Calculated properties

Compound; Space group; Theory; Bulk modulus B [GPa]
Mg6HfZr2In3; C2/m; SevenNet-0 (machine-learned potential); 67